Calculated properties

F$_{2}$ on the clean bixbyite In$_{2}$O$_{3}$(111) surface, coverage 0.56 per nm², reacted: split into 2 × F (on In), 1 F-F bond opened by r²SCAN+rVV10 (remark: not checked against measurements; other products may be lower) -> energy of reactive adsorption from the gas phase, negative for exothermic adsorption -4.06 eV
β-Si$_{3}$N$_{4}$(0001) with NH$_{2}$ and NH coverages of 6.0 and 6.0 nm⁻², band of the Si-N stretch of NH2 bonded to Si (mixed with the motion of the slab's own bonds; the lower in wavenumber of 2 such; one mode per cell) at the reacting site after the step Ru(dmbd)(CO)3 → Ru(dmbd)(CO)2* + CO (dmbd = 2,3-dimethylbutadiene), slab model with a cell area of 1.5 nm² by rev-vdW-DF2 (remark: the product may have lower forms) -> avg. bond length (stretching bonds) 1.763 angstrom
amorphous In-Ga-Zn-O (In:Ga:Zn = 1:4:1), metal with a share of the trapped electrons at an O vacancy (charge 0) by LAK on r²SCAN geometries (remark: such values missed their lab check; a learned potential made the glass; some sites include a lasting rearrangement of the glass) -> arithmetic mean of the unsigned ⁶⁷Zn quadrupole couplings C_Q (eQV_zz/h) at 4 such zinc sites 26.9 MHz, minimum magnitude of the ⁶⁷Zn quadrupolar coupling constant C_Q over 4 sites where that atom is Zn 14.6 MHz, highest absolute value of C_Q(⁶⁷Zn) across 4 Zn-occupied sites 44.1 MHz, spread (1 s.d.) in the absolute value of the nuclear quadrupole coupling constant C_Q of ⁶⁷Zn among 4 sites where the atom is zinc 14.5 MHz, site-averaged magnitude of the ⁷¹Ga NMR quadrupolar coupling C_Q (44 such Ga sites) 21.9 MHz, minimum absolute ⁷¹Ga quadrupolar coupling constant C_Q among 44 sites where that atom is Ga 6.9 MHz
Ti-substituted Hf$_{0.75}$Zr$_{0.25}$O$_{2}$ with the tetragonal P42/nmc structure and an Ti cation fraction of 6.25%, fully relaxed, single Hf$_{23}$Zr$_{7}$Ti$_{2}$O$_{64}$ SQS by DFT-PBEsol (remark: the same calculation in r2SCAN+rVV10 missed its lab check) -> E − E_Pca2_1 48.5 meV per formula unit
adsorbate-free (100) surface of Si$_{0.5}$Ge$_{0.5}$ with p(2×2)-ordered tilted dimers, N atom (bonded to 2 H and C, and to Si of the surface) of intact adsorbed aniline, surface coverage 0.82 nm⁻² by r²SCAN+rVV10 (remark: one random arrangement of the alloy) -> nitrogen–hydrogen bond length 1.02 angstrom, nitrogen–carbon bond length 1.46 angstrom, bond length between adsorbate N and surface Si 1.98 angstrom, vertical position with respect to the top non-H surface atom prior to adsorption 1.1 angstrom
gas-phase reaction Ru(chd)(CO)2 + Si(OH)2(OSiH3)2 → RuH(OSi(OH)(OSiH3)2)(chd)(CO)2, second reactant: a molecular model of a geminal silanol; surface modeled: silica; chd: 1,3-cyclohexadiene by ωB97X-D3(BJ) (remark: the new group bends back onto the metal, which a surface may not allow) -> ΔS of reaction at 1 bar and 298 K -224.6 J/(mol K), ΔZPVE from reactants to products 4.5 kJ/mol
clean Ni(111), ordered monolayer of the sulfonic acid C8H18O3S (R-SO3H → RSO3* + ½ H2, R = octyl), coverage 3.85 molecules nm⁻², 1 per surface cell by optB88-vdW on rev-vdW-DF2 geometries (remark: not checked against measurements) -> energy of reaction per attached molecule starting from the unfunctionalised substrate and the gas (negative if downhill) -2.01 eV
niobium nitride in P$\bar{6}$m2, Rh dopant on a Nb site (RhNb), chemical potentials bounded by the elemental phases or spontaneous vacancy formation, competing compounds not considered by DFT (r2SCAN) (remark: not checked against measurements) -> Rh impurity formation energy in the Nb-rich limit, referenced to bulk Rh 3.88 eV, Rh impurity formation energy in the N-rich limit, referenced to bulk Rh 1.22 eV
α-cristobalite SiO2(101) with 4.9 single silanols per nm², band of the O-H stretch of OH bonded to Hf and Zr (one mode per cell) at the reacting site after the step Zr-O-H* + Hf(NMe2)4 → Zr-O-Hf(NMe2)3* + HNMe2 (earlier: ZrCl4 binds at O-H and loses Cl as HCl, then H2O replaces the grafted group's Cl with OH, releasing HCl (three times)), 1.6 nm² cell by rev-vdW-DF2 (remark: not checked against measurements; the product may have lower forms) -> per-cell infrared absorption intensity for light polarized normal to the surface 1.1 km/mol
bilayer of SnSSe (S-Sn-Se from the bottom) on SnSSe (Se-Sn-S from the bottom) in AcB BcA stacking, stacking order: bottom → top, anions: uppercase by optB86b-vdW (remark: not checked against measurements; sensitive to the choice of valence shells) -> energy relative to AcB CaB stacking 95.28 meV per unit cell, spacing of the atomic planes bounding the van der Waals gap 3.690 angstrom
monoclinic zirconia in P2$_{1}$/c, Ca-Ta pair (CaZr–TaZr), charge -2, spin 1/2, about C1 symmetry, nucleus: Zr with 7 O at 2.06 to 2.27 Å, 3.43 Å from the atom with the most spin by DD-PBE0 on HSE06 geometries -> N↑ − N↓ in the atom's Voronoi cell 0.013 electrons
short-circuited TiN(111)/wz-Al$_{0.67}$Sc$_{0.33}$N(0001)/TiN(111) heterostructure with each electrode terminated by its Ti plane, 8 cation planes thick, ordered alloy with zigzag chains of the rarer cation, rock-salt TiN strained to fit the film, abrupt single-domain model, with Mo in place of the metal of the electrode's first plane at its top interface, at the bottom electrode by RPBE on r²SCAN+rVV10 geometries (remark: the same calculation in r2SCAN+rVV10 missed its lab check; the electrode is strained by up to 5.6%; an electrode reconstructed; includes any change in the interface's bonding) -> change in electron Schottky barrier height on polarization reversal (P away from minus toward the electrode) -0.95 eV